Simulation summary

GW (G0W0 from PBE) run on Janus SnSSe (P3m1), at 3 GPa finished: computed minimum direct band gap = 1.740 eV
WC run on YScIn2N4 (R-3m) finished: computed minimum direct band gap = 1.923 eV
GW (G0W0 from PBE) run on BaTiO₃ (Pm3̄m), keeping the SrTiO₃ lattice finished: computed minimum direct band gap = 3.369 eV; vs measured: unstrained BaTiO3 (Pm-3m): band gap = 3.41 eV (thermal gap from high-temperature equilibrium conductivity (above 600 C), conductivity minimum vs PO2)
GW (G0W0 from PBE) run on antifluorite Li₂Te (Fm3̄m) finished: computed minimum direct band gap = 4.641 eV